First-principles data

Task: estimate the DFT-HSE06 result for a vacancy on the Ga sublattice (V_Ga) in gallium phosphide (charge 0, spin 3/2, about Td symmetry).
Answer: total net spin on gallium atoms 0.25 electrons and total net spin on phosphorus atoms 2.75 electrons

Task: estimate the DD-PBE0 on HSE06 geometries result for a vacancy of O next to a vacancy of Zn in InGaZnO4 (P2/m) (Ga and Zn ordered in rows, charge +1, spin 1/2, on the O site with 2 Ga and 2 Zn at a mean 1.99 Å, about C1 symmetry).
Answer: total net spin on gallium atoms 0.00 electrons, total net spin on indium atoms -0.02 electrons, total net spin on oxygen atoms 1.02 electrons and total net spin on zinc atoms 0.00 electrons

Task: estimate the PBEsol on HSE06 geometries result for a substitutional In atom paired with a substitutional Ga atom (In_Si–Ga_Si) in silicon (charge -1, spin 1/2, about C3v symmetry).
Answer: total net spin on gallium atoms 0.23 electrons, total net spin on indium atoms 0.19 electrons and total net spin on silicon atoms 0.59 electrons

Q: What does DD-PBE0 on HSE06 geometries give for a vacancy on the Ga sublattice (V_Ga) in β-gallium oxide (charge -2, spin 1/2, on the Ga site with 4 O at a mean 1.84 Å, about Cs symmetry) (remark: the state is in doubt)?
A: The total net spin on gallium atoms is -0.02 electrons and the total net spin on oxygen atoms is 1.02 electrons.